Calculations on V<sub>O</sub>–H<sub>i</sub> in cuprite dicopper oxide (energetically preferred configuration in each charge state) with r²SCAN (remark: not checked against measurements) yield a relaxation volume (charge state -1, electron reservoir at the VBM) of -17.8 Å^3, a relaxation volume for q = -1, E<sub>F</sub> at the CBM of -20.7 Å^3, a minimum dE_f/dε over defect orientations for biaxial tensile strain in the (001) plane, q = -1, E<sub>F</sub> at the VBM of 21 meV/%, a biaxial strain coefficient of the defect formation energy ((001) plane, tensile positive), highest value over all orientations, charge state -1, Fermi energy at the valence-band edge of 64 meV/%, a lowest slope of formation energy vs. tensile strain among defect orientations, uniaxial stress along [110], charge -1, Fermi level at the valence band maximum of 1 meV/% and a max ∂E<sub>form</sub>/∂ε for [110] uniaxial stress, tension positive, maximum taken over orientations, charge state q = -1, ε<sub>F</sub> = VBM of 25 meV/%.
With DD-r2SCAN, we obtain for the point defect Co<sub>Y</sub> in cubic yttrium(III) oxide (Ia-3, no. 206) (energetically preferred configuration in each charge state) (remark: not checked against measurements) a relaxation volume (charge state -1, electron reservoir at the VBM) of -5.8 Å^3 and a relaxation volume for q = -1, E<sub>F</sub> at the CBM of -10.5 Å^3.
With HSE06, we obtain for Ga<sub>Al</sub>–Y<sub>Al</sub> in α-aluminium oxide (energetically preferred configuration in each charge state) (remark: not checked against measurements) a relaxation volume in charge state 0 of 16.2 Å^3, a formation energy sensitivity to equibiaxial tensile strain in the (001) plane for the defect with charge 0, ∂E<sub>form</sub>/∂ε of -515 meV/% and a formation energy change per unit tensile strain under [100] uniaxial stress, defect charge 0 of -180 meV/%.
With DD-r2SCAN, we obtain for C on Si's site next to Ge on Si's site in β-Si3N4 (P63/m) (in its lowest form at each charge) (remark: not checked against measurements) a relaxation volume in charge state 0 of -7.1 Å^3, a formation energy sensitivity to equibiaxial tensile strain in the (001) plane for the defect with charge 0, ∂E<sub>form</sub>/∂ε of 184 meV/%, a strain sensitivity of the defect formation energy under [100] uniaxial tensile stress, signed minimum over orientations (q = 0) of 38 meV/% and a dE_f/dε for uniaxial stress ∥ [100] (ε > 0 in tension, q = 0, max. over orientations) of 65 meV/%.
With r²SCAN, we obtain for P migration by the interstitial mechanism in Mo3Al (Pm-3n) (at the highest saddle for diffusion in three dimensions, P next to 6 Mo and 1 Al, host Mo displaced off the lattice sites) (remark: rough, from a coarse k-mesh) a trace of the relaxation volume tensor of 19.7 Å^3.
With HSEsol, we obtain for the point defect Ga<sub>In</sub> in bixbyite indium sesquioxide (energetically preferred configuration in each charge state) (remark: not checked against measurements) a relaxation volume in charge state 0 of -8.1 Å^3, a formation energy sensitivity to equibiaxial tensile strain in the (001) plane for the defect with charge 0, ∂E<sub>form</sub>/∂ε of 92 meV/%, a strain sensitivity of the defect formation energy under [110] uniaxial tensile stress, signed minimum over orientations (q = 0) of 23 meV/% and a dE_f/dε for uniaxial stress ∥ [110] (ε > 0 in tension, q = 0, max. over orientations) of 40 meV/%.
With DD-r2SCAN, we obtain for Mg<sub>C</sub>–N<sub>C</sub> in carbon (Fd-3m, no. 227) (energetically preferred configuration in each charge state) a relaxation volume (charge state -1, electron reservoir at the VBM) of 10.1 Å^3, a relaxation volume for q = -1, E<sub>F</sub> at the CBM of 9.2 Å^3, a slope of defect formation energy vs. (001) biaxial tensile strain, charge state -1, Fermi level at VBM of -527 meV/%, a lowest slope of formation energy vs. tensile strain among defect orientations, uniaxial stress along [110], charge -1, Fermi level at the valence band maximum of -264 meV/% and a max ∂E<sub>form</sub>/∂ε for [110] uniaxial stress, tension positive, maximum taken over orientations, charge state q = -1, ε<sub>F</sub> = VBM of -258 meV/%.
Calculations on F<sub>O</sub>–Ge<sub>La</sub> in A-type lanthanum(III) oxide (energetically preferred configuration in each charge state) with HSE06 (remark: not checked against measurements) yield a relaxation volume in charge state 0 of 5.3 Å^3, a formation energy sensitivity to equibiaxial tensile strain in the (001) plane for the defect with charge 0, ∂E<sub>form</sub>/∂ε of 14 meV/%, a strain sensitivity of the defect formation energy under [100] uniaxial tensile stress, signed minimum over orientations (q = 0) of -9 meV/% and a dE_f/dε for uniaxial stress ∥ [100] (ε > 0 in tension, q = 0, max. over orientations) of 12 meV/%.
Calculations on Mn<sub>Ga</sub>–Zn<sub>Ga</sub> in hexagonal gallium(III) nitride (energetically preferred configuration in each charge state) with DD-r2SCAN (remark: not checked against measurements) yield a relaxation volume in charge state 0 of 1.2 Å^3, a formation energy sensitivity to equibiaxial tensile strain in the (001) plane for the defect with charge 0, ∂E<sub>form</sub>/∂ε of -65 meV/%, a strain sensitivity of the defect formation energy under [100] uniaxial tensile stress, signed minimum over orientations (q = 0) of -60 meV/% and a dE_f/dε for uniaxial stress ∥ [100] (ε > 0 in tension, q = 0, max. over orientations) of -3 meV/%.
With DD-r2SCAN, we obtain for Ca on La's site next to Ca on La's site in rhombohedral LaAlO3 (R-3c) (in its lowest form at each charge) (remark: rough, as the host's stress is far from linear; not checked against measurements) a relaxation volume in charge state 0 of -0.9 Å^3, a formation energy sensitivity to equibiaxial tensile strain in the (001) plane for the defect with charge 0, ∂E<sub>form</sub>/∂ε of 78 meV/%, a strain sensitivity of the defect formation energy under [100] uniaxial tensile stress, signed minimum over orientations (q = 0) of -39 meV/% and a dE_f/dε for uniaxial stress ∥ [100] (ε > 0 in tension, q = 0, max. over orientations) of 99 meV/%.
With HSE06, we obtain for the point defect Rh<sub>i</sub> in monoclinic hafnium dioxide (P2<sub>1</sub>/c, no. 14) (energetically preferred configuration in each charge state) (remark: not checked against measurements) a relaxation volume (charge state +1, electron reservoir at the VBM) of 9.6 Å^3, a relaxation volume for q = +1, E<sub>F</sub> at the CBM of 9.6 Å^3, a slope of defect formation energy vs. (001) biaxial tensile strain, charge state +1, Fermi level at VBM of -217 meV/% and a dE^f/dε under [100] uniaxial tension, charge state +1, E<sub>F</sub> = E<sub>V</sub> of -121 meV/%.
Calculations on B<sub>Si</sub>–C<sub>Si</sub> in 3C-carborundum (F-43m, no. 216) (energetically preferred configuration in each charge state) with DD-r2SCAN (remark: the pair may not be bound; not checked against measurements) yield a relaxation volume (charge state -1, electron reservoir at the VBM) of -15.5 Å^3, a relaxation volume for q = -1, E<sub>F</sub> at the CBM of -15.2 Å^3, a minimum dE_f/dε over defect orientations for biaxial tensile strain in the (001) plane, q = -1, E<sub>F</sub> at the VBM of 305 meV/%, a biaxial strain coefficient of the defect formation energy ((001) plane, tensile positive), highest value over all orientations, charge state -1, Fermi energy at the valence-band edge of 311 meV/%, a lowest slope of formation energy vs. tensile strain among defect orientations, uniaxial stress along [110], charge -1, Fermi level at the valence band maximum of 162 meV/% and a max ∂E<sub>form</sub>/∂ε for [110] uniaxial stress, tension positive, maximum taken over orientations, charge state q = -1, ε<sub>F</sub> = VBM of 166 meV/%.